{"formula": "gaseous ScCp2(SH)", "case": "name: bis(cyclopentadienyl)(sulfanyl)scandium", "xc": "binary-encounter-Bethe (BEB) theory on G0W0 levels//ωB97X-D3(BJ)", "remark": "not checked against measurements", "total ionization cross section at an incident electron energy of 70 eV [Å²]": 32.5, "total ionization cross section at an incident electron energy of 100 eV [Å²]": 31.1, "total ionization cross section at an incident electron energy of 200 eV [Å²]": 24.2, "total ionization cross section at an incident electron energy of 500 eV [Å²]": 14.0, "total ionization cross section at an incident electron energy of 1000 eV [Å²]": 8.43}
{"formula": "clean platinum (111) surface", "case": "ordered monolayer of the alkyne C12H5F17 (R-C≡CH → RCC* + ½ H2, R = 1H,1H,2H,2H-perfluorodecyl), 3 molecules per square nanometre, with 1 in the computational cell", "xc": "rev-vdW-DF2", "remark": "this kind of calculation missed its lab check; such changes were mostly too negative", "ΔWF upon coating [eV]": -0.50}
{"formula": "reaction AlH2(MeCp)* → AlH(MeCp)* + H* on Al-terminated D023-ZrAl3(110)", "xc": "rev-vdW-DF2", "remark": "this method missed its lab check", "forward activation barrier from the adsorbed reactant [eV]": 0.41, "transition-state energy referenced to the vapour-phase reactant [eV]": -2.19}
{"formula": "amorphous Ga-Zn mixed oxide with a molar Ga-to-Zn ratio of 1:1", "case": "O atom (bonded to 2 Ga and 1 Zn; 3.79 Å from the defect) at interstitial H (charge -1; as H on metal; nearest metals Zn at 1.6 Å, Zn at 1.7 Å, Ga at 2.8 Å, Ga at 3.3 Å and Zn at 3.4 Å)", "xc": "DFT (r2SCAN)", "remark": "such values missed their lab check; a learned potential made the glass; usually not the lowest form at this charge; includes a lasting rearrangement of the glass", "¹⁷O C_Q [MHz]": 6.44, "η (EFG)": 0.40}
{"formula": "monoclinic ZrO2", "sg": "P21/c", "case": "Ba on Zr's site, net spin 1 μB at charge +1 and 0 μB at charge 0", "xc": "hybrid DFT (HSE06)", "remark": "the same atoms are lower as another defect; from an extrapolated curve; such values missed their lab check", "Franck–Condon shift d_FC in charge state +1, from the geometry of charge state 0 [eV]": 1.09, "dimensionless Huang–Rhys coupling constant S for the defect relaxing in charge state +1 from its charge 0 geometry": 26}
{"formula": "HfO2(001) (monoclinic, hydroxylated, bridging OH at 7.6 nm⁻²)", "case": "surface O atom (bonded to H and 2 Hf, and to Hf of the adsorbate; 0.2 Å above the adsorbate-free surface's top heavy atom) beside the adsorbed product of the step O-HfCl3* + H2O → O-HfCl2(OH)* + HCl (earlier: HfCl4 binds at O-H and loses Cl as HCl), areal coverage of 0.95 per square nanometer", "xc": "HSE06 ΔSCF on r²SCAN+rVV10 geometries", "remark": "its lab check passed, but had no case like this; the product may have lower forms", "O 1s binding energy (referenced to the vacuum level of the adsorbate-free surface, calibrated to one measured line) [eV]": 537.31, "O 1s binding energy shift relative to the substrate peak [eV]": 2.00}
{"formula": "thermal ALD of CuAl on Al/Cu-terminated η2-CuAl(001) (axes b < c < a) from Cu(hfac)(vtms), then AlI3, then H2", "case": "doses: 10 Pa for 2 s then 100 Pa for 10 s then 100 Pa for 10 s, with 5 s purges, hfac: hexafluoroacetylacetonate, vtms: vinyltrimethylsilane, SiC5H12", "xc": "a mean-field microkinetic model on RPBE//rev-vdW-DF2 (worse than guessing on published processes)", "remark": "this model missed its lab check; the precursor already loosens a ligand as it lands; the model has no sink for the precursor's carbon, so any that stays limits growth; saturation is unsure, as dense layers rebuild the surface; etching, with solid C favoured; that may be false, as this functional puts deposition too far uphill; the amount may depend on the film's assumed reach; etching may be this functional's error", "net Al growth per cycle at 400 °C [atoms/nm²]": -7.5, "net Cu growth per cycle at 400 °C [atoms/nm²]": -7.5}
{"formula": "amorphous oxide with a metal composition of In:Ga:Zn = 10:1:1", "case": "O atom (bonded to 3 In and 1 Zn; 3.10 Å from the defect) at an O vacancy (charge +2; the missing O was bonded to 2 In and 1 Ga; nearest metals Ga at 1.3 Å, In at 2.4 Å, In at 2.5 Å, Zn at 2.9 Å and In at 3.3 Å)", "xc": "HSE06 on r²SCAN geometries", "remark": "such values missed their lab check; a learned potential made the glass; includes a lasting rearrangement of the glass", "¹⁷O C_Q [MHz]": -2.56}
{"formula": "amorphous In-Ga mixed oxide with a molar In-to-Ga ratio of 1:5", "case": "O atom (bonded to 1 In and 2 Ga; 2.91 Å from the defect) at an O vacancy (charge +2; the missing O was bonded to 1 In and 2 Ga; nearest metals Ga at 2.1 Å, Ga at 2.4 Å, In at 2.5 Å, Ga at 3.6 Å and Ga at 3.6 Å)", "xc": "LAK on r²SCAN geometries", "remark": "such values missed their lab check; a learned potential made the glass; includes a lasting rearrangement of the glass", "¹⁷O C_Q [MHz]": 3.93}
{"formula": "Re6 cluster adsorbed on monolayer MoTe2", "case": "lowest-energy structure found, unreacted with the surface", "xc": "rev-vdW-DF2", "remark": "the same calculation in r2SCAN+rVV10 missed its lab check; rests on an intact structure that is metastable against reacting with the surface", "formation energy per atom with respect to bulk metal [eV]": 3.05, "binding energy per atom relative to free atoms (positive = bound) [eV]": 5.03, "fragmentation energy into adsorbed clusters of 4 and 2 atoms [eV]": 6.35, "fragmentation energy into adsorbed clusters of 3 and 3 atoms [eV]": 6.93}
{"formula": "NHNH(ads) → NHN(ads) + H(ads) on the Rh(100) surface", "xc": "rev-vdW-DF2", "breaking N-H bond distance at the TS [Å]": 1.49, "magnitude of the TS imaginary frequency with the slab atoms held fixed [cm^-1]": 1098, "net adsorbate charge at the transition state from Bader analysis [e]": -0.51, "E_ZPE(TS) − E_ZPE(IS) [eV]": -0.19}
{"formula": "exchange reaction RuOF4(g) + Al(CH3)2Cl(g) → RuOClF3(g) + Al(CH3)2F(g)", "xc": "PBE0-D3(BJ)//ωB97X-D3(BJ)", "remark": "not checked against measurements", "enthalpy change of the reaction at 298 K [kJ mol⁻¹]": -61.4}
{"formula": "HZO", "sg": "P-1", "case": "interstitial tantalum atom, ordered phase of the alloy", "xc": "G₀W₀@r²SCAN + r²SCAN relaxation energies", "remark": "a lower state may be missing; spin-orbit coupling matters here, and is left out; less sure for a partly filled d or f shell; the host's gap may be too narrow; not converged with the cell's size; not checked against measurements", "acceptor ionization energy (0/-) [eV]": 4.96}
{"formula": "Ru2Al3", "sg": "I4/mmm", "case": "Si migration by the vacancy mechanism, starting from Si on Ru's site and a vacancy of Ru, whose lowest pair has Si moved to Al's site", "xc": "PBEsol on r²SCAN geometries", "remark": "not checked against measurements; may not be converged with the cell's size; the host rearranges differently round the pair and the lone vacancy", "solute–vacancy binding enthalpy at 0 K (positive when the pair is bound) [eV]": 1.15}
{"formula": "protolysis reaction WF6(g) + CH3C(O)OH(g) → W(CH3C(O)O)F5(g) + HF(g)", "xc": "transition-state theory with Eckart tunneling on ωB97M-V//ωB97X-D3(BJ) (ωB97X-V for some structures)", "remark": "this method missed its lab check on rates", "base-10 logarithm of the high-pressure-limit probability of reaction per collision at 100 °C": -12.2, "base-10 logarithm of the high-pressure-limit probability of reaction per collision at 200 °C": -10.7, "base-10 logarithm of the high-pressure-limit probability of reaction per collision at 300 °C": -9.7, "base-10 logarithm of the high-pressure-limit probability of reaction per collision at 400 °C": -9.0}
{"formula": "a bilayer of GaSe-type Ga2SSe (S-Ga-Ga-Se from the bottom) on GaSe in AbbA CaaC stacking", "case": "sites lettered from the bottom, anions in capitals, strained to a common lattice", "xc": "rev-vdW-DF2", "remark": "not checked against measurements; sensitive to the choice of valence shells", "energy referenced to the AbbA BccB configuration [meV per unit cell]": 2.75, "vertical distance between the nearest atomic planes of adjacent layers [Å]": 3.176}